DFT results

Within DFT-HSE06, Ta2Ge (space group I4/mcm) is found to have a density of states within about 0.4 eV of the Fermi level of 0.441 states/eV per atom. Within DFT-PBEsol, Ti replacing Sc (next to 4 Pt and 4 Rh) in Sc₃Rh₂Pt (space group P4/mmm, No. 123) (3.7% Ti substitution) is found to have a density of states within about 0.4 eV of the Fermi level of 0.593 states/eV per atom. Within vdW-DF-cx, neutral In on the Hf site in HfPt₄In (space group P2₁/m, No. 11) (24 atoms per supercell) is found to have a density of states within about 0.4 eV of the Fermi level of 0.439 states/eV per atom. Within DFT-PBEsol, the (100) surface of SrAgTeF (space group P4/nmm) (4.3 Å film) is found to have an ionization potential of 3.91 eV. A neutral native S interstitial in TaW₃S₇Se (space group Cm, No. 8) (24 atoms per supercell) was studied in r2SCAN+D3(BJ) (remark: doubtful: the cells may differ in a second way, such as a distortion that only some of them made, so their differences needn't come from the stated change), where its largest shift of a host atom equals 1.043 Å. Zn replacing Al (next to 6 Al and 8 Ru) in Ru₃CuAl₄ (space group Pmmm, No. 47) (on 1 of 16 sublattice sites) was studied in r2SCAN+rVV10+SOC (remark: doubtful: it includes the strain energy of another functional's geometry), where its substitution energy equals 1.69 eV. HfTe3 (space group P21/m) was studied in rev-vdW-DF2, where its volume equals 29.9 Å³/atom. Within DFT-r2SCAN, Zn replacing Ni in Y₂NiGe₃ (space group P6/mmm, No. 191) (on 1 of 4 sublattice sites) (remark: doubtful) is found to have a substitution energy of 1.15 eV. SrCa₃Ge₂ (space group Pmc2₁, No. 26) was studied in HSE12s, where its computed band gap equals 0.74 eV. Within DFT-HSE06, a (001) slab of ScPtIn₂ (space group Cmcm, No. 63) (7.6 Å thick film) is found to have a work function of 3.91 eV. TiV₃C₂P₂ (space group P3m1, No. 156) was studied in HSEsol, where its density of states within about 0.2 eV of the Fermi level equals 0.282 states/eV per atom. Cd replacing Li in LiAg₃Br₄ (space group I-42m, No. 121) (on 1 of 4 sublattice sites) was studied in DFT-HSE06, where its computed widest gap near the Fermi level equals 2.551 eV and its computed gap between filled and empty levels equals 0.000 eV. A neutral Se-on-Hg antisite in HgZn2Se2Te (space group P3m1) (24-atom cell, from the pure elements) was studied in N12 (remark: doubtful: it includes the strain energy of another functional's geometry), where its formation energy equals 1.68 eV. F replacing O (1-fold site) in RbInMo₂O₈ (space group P-3m1, No. 164) (on 1 of 24 sublattice sites) was studied in DFT-PBEsol (remark: doubtful: differences from other cells or methods may come from unequal k-meshes, smearings or other settings), where its largest spin moment on one atom equals 0.404 μB. Within DFT-r2SCAN, MgRuRhSi (space group F-43m, No. 216) is found to have a volume of 13.1 Å³/atom. A (10-11) slab of Na₂ThP₂ (space group P-3m1, No. 164) (10.1 Å thick film) was studied in DFT-PBEsol, where its ionization potential equals 3.49 eV. In3GaAs4 (space group P3m1) was studied in DFT-r2SCAN, where its lattice constant a equals 4.233 Å, its lattice constant c equals 13.97 Å, its density equals 5.471 g/cm³, its mean distance to the nearest neighbour equals 2.572 Å and its shortest distance between two atoms equals 2.467 Å. YbGa₂Al₂ (space group I4/mmm, No. 139) was studied in DFT-r2SCAN, where its lattice constant a equals 4.165 Å and its lattice constant c equals 10.96 Å. Within DFT-HSE06, a (11-20) slab of KZn₄P₃ (space group R-3m, No. 166) (4.0 Å thick film) is found to have an ionization potential of 4.60 eV. Within HSE03, a (11-20) slab of RbAlPH (space group P6₃mc, No. 186) (9.9 Å thick film) is found to have a computed smallest direct gap of 2.191 eV. Within DFT-r2SCAN, Sn replacing Sb (site 4 of 6) in In₅Ga₂AsSb₆ (space group Cm, No. 8) (16.7% Sn substitution) (remark: doubtful: the k-mesh, or the interpolation on it, may be too coarse) is found to have a mean distance from the doped site to its 4 nearest neighbours of 2.774 Å. Within DFT-r2SCAN, a (100) slab of Cd₆S₅Te (space group C2, No. 5) (18.9 Å thick film) is found to have a surface energy of 0.45 J/m2. A neutral Zn-site vacancy in ZrMoZn₄ (space group F-43m, No. 216) (24 atoms per supercell) was studied in r2SCAN+SOC, where its density of states within about 0.4 eV of the Fermi level equals 0.626 states/eV per atom. A neutral I vacancy (site 2 of 4) in TlAlI4 (space group P21/c) (24-atom cell) was studied in DFT-HSE06, where its computed widest gap near the Fermi level equals 1.831 eV, its computed gap between filled and empty levels equals 1.831 eV, its net spin moment of the cell equals 1 μB and its largest spin moment on one atom equals 0.313 μB.